{"formula": "Ni₂Y₅Te₂", "sg": "Cmcm", "xc": "r2SCAN+rVV10", "formation energy [eV/atom]": -0.90}